non-crystalline Ru54Si36N10 (melt-quenched) was studied in DFT (PBEsol) (remark: a learned potential made the glass), where its N(EF) equals 0.61 states/(eV atom).
The band of the C-C stretch of CH bonded to two C (mixed with the bend of CH bonded to two C; the 3rd highest in wavenumber of 4 such; one mode per cell) at the reacting site after the step O-H* + SiPh(OMe)3 → O-SiPh(OMe)2* + MeOH on amorphous SiO2 with 4.1 OH/nm² (1.5 nm² cell) was studied in r²SCAN+rVV10 (remark: such values missed their lab check in r2SCAN+rVV10; one small patch, and a learned potential made the glass; the product may have lower forms), where its harmonic wavenumber equals 1324 cm^-1.
Within DFT (r2SCAN), rhodium replacing titanium in tausonite (strontium titanate) is found to have a dNN(Rh–O) at q = +1 of 1.93 Å, an off-center distance of the Rh dopant, charge state +1 of 0.00 Å, a dNN(Rh–O) at q = 0 of 1.96 Å, an off-center distance of the Rh dopant, charge state 0 of 0.00 Å, a dNN(Rh–O) at q = -1 of 2.01 Å and an off-center distance of the Rh dopant, charge state -1 of 0.00 Å.
Disorder due to antisite defects in Al2Sc [Fd-3m, No. 227] (long-range order parameter 0.01, where 1 is ordered and 0 random) was studied in DFT (PBEsol) (remark: the lattice partly rebuilt itself on relaxing; a cell changed shape, which a film might not allow), where its root mean square deviation (RMSD) of atomic positions from the lattice sites equals 1.15 Å and its ε₁,max over all cells, relative to the perfect crystal at equal volume, ±2 points equals 7.0 %.
Within DFT (r2SCAN), a Ga atom (bonded to 4 O; 3.55 Å from the defect) at interstitial H (charge -1; as H on metal; nearest metals In at 1.8 Å, In at 2.0 Å, Ga at 2.8 Å, Ga at 2.8 Å and In at 3.2 Å) in In-Ga-O in the amorphous phase (In:Ga at. ratio 1:5) (remark: not checked against measurements; a learned potential made the glass; usually not the lowest form at this charge; includes a lasting rearrangement of the glass; without the cell's charged background, about 0.2 eV higher per unit of positive charge; with the core hole its sign may differ) is found to have an initial-state Ga 1s core-level binding energy shift relative to the Ga average in the defect-free film of 0.04 eV and a Ga 1s binding energy shift without final-state effects, relative to the same atom in the absence of the defect of 0.14 eV.
Ca adatom on a free-standing 1T-TiS2 monolayer containing a single top-layer S vacancy was studied in rev-vdW-DF2 on r²SCAN+rVV10 geometries (remark: the same calculation in r2SCAN+rVV10 missed its lab check), where its binding strength at the deepest site, measured from the isolated atom (positive if bound) equals 4.31 eV, its transition-state energy relative to the isolated atom, for passage through the sheet equals -1.81 eV, its energy of the most strongly bound site measured from the adatom state on the pristine sheet equals 0.30 eV and its energy at the top of the pass-through path measured from the adatom state on the pristine monolayer equals 2.79 eV.
Within DFT (r2SCAN), an In atom (bonded to 5 O at 2.06 to 2.22 Å) in amorphous In-Ga-Zn oxide (In:Ga:Zn = 3:1:1) (defect-free, quenched sample 7) (remark: such values missed their lab check, which had only other elements; a learned potential made the glass) is found to have a ¹¹⁵In NQCC (C_Q) of 292 MHz and a ηQ of 0.60.
Within HSE06 on r²SCAN+rVV10 geometries, γ-InSe (R3m) with As on 3.12% of the Se sites (5.3×10²⁰ cm⁻³) (bulk layered crystal, periodic array of neutral dopants, site beside 3 In (in its layer's lower half, along z), at the undoped r2SCAN+rVV10 lattice, site symmetry 3m, no spin-orbit coupling) (remark: not checked against measurements) is found to have a theoretical energy gap of the pure host crystal of 1.118 eV.
CHNH* dissociation to CNH* + H* at the (111) surface of platinum was studied in r²SCAN+rVV10//rev-vdW-DF2 (remark: the same calculation in rev-vdW-DF2 missed its lab check), where its ETS − EIS, with the adsorbed reactant as initial state equals 0.88 eV.
Within DFT (r2SCAN), Sc on Zr's site in ZrN [Fm-3m] (remark: not checked against measurements) is found to have a defect formation energy of dissolved Sc, chemical potentials fixed by bulk Sc and bulk Zr of -0.72 eV.
Carbon replacing silicon in beta-silicon nitride [P6_3/m, No. 176] (net spin 1 μB at charge +1 and 0 μB at charge 0) was studied in HISS (remark: other motions may carry the capture; one vibration describes it poorly; from an extrapolated curve; such barriers missed their lab check, and real ones can be far lower), where its Marcus barrier for electron capture in charge state +1 equals 2.38 eV.
Within hybrid DFT (HSE06), a dangling orbital on arsenic back-bonded to two Ga atoms close to where Al2O3 meets the As-terminated (001) face of GaAs (0.7 Å into the GaAs from interface 1, the upper As-terminated (001) face of GaAs against Al2O3, total charge +1, reaction: As-H → bare As + H in a nearby bond) (remark: one path at one site in one model; a route with other bond changes is lower; the bonds that change differ from those named; not checked against measurements) is found to have an ETS relative to neutral passivated site + hole at GaAs VBM of 1.7 eV.
Within RPBE, O diffusion along the coincidence interface of Cu(111) with C-terminated 3C-SiC(-1-1-1) (matched at 13:9 surface cells, rotated by 13.9°, SiC strained by -1.4% and -1.4%) (remark: the same calculation in r2SCAN missed its lab check; an idealized interface) is found to have an Ea along [-101], with any defect formation energy included of 1.34 eV, an Ea along [1-21], with any defect formation energy included of 1.34 eV, an activation energy difference relative to bulk diffusion, along the easiest direction of 0.88 eV and a Qgb − Qv + E_seg (minimum over directions, E_seg < 0 for segregation) of -0.24 eV.
Within TASK on r²SCAN geometries, P-4m2 InAlP2 doped with 6.8×10^20 cm^-3 O on P sites (3.12% substitution) (ordered alloy, periodic array of neutral dopants, at the undoped r2SCAN lattice, no spin-orbit coupling) (remark: not checked against measurements; other states lie between the host-like edges) is found to have a theoretical gap between occupied and unoccupied bands of the doped supercell at the sampled k-points of 0.967 eV.
Si–N bond scission in aqueous Si(NH2)3-NHBH2, a molecular model of SiBN, by H2O with the aid of H3PO4 (3 further explicit waters, etchant at 1 mol/L, an alternative to the lowest path found, associative path) was studied in PBE0-D3(BJ)/SMD//B3LYP-D4 (remark: this method missed its lab check; ωB97M-V's Si-N barriers are far below those from measured etch rates), where its maximum Gibbs energy rise from the reactants or any minimum to a later transition state at 25 °C equals 98.4 kJ/mol.
the reaction Al(N(CH3)2)3* → Al(N(CH3)2)2* + N(CH3)2* on Al-terminated θ-CuAl2(001) precovered with 2.2 dmap per nm² (1.83 nm² cell, dmap: 1-dimethylamino-2-propoxide) was studied in harmonic transition-state theory on optB88-vdW//rev-vdW-DF2 (remark: the same calculation in rev-vdW-DF2 missed its lab check on clean surfaces' barriers; the surface itself rearranges; the layer rearranges into a higher form than its reference, and a lower one may exist; any barrier to entering the layer is left out; may be too fast, as any rise to the separated fragments isn't counted), where its log10 of the unblocked reaction probability per gas-surface encounter at 300 °C (no blocking by the layer) equals -4.4.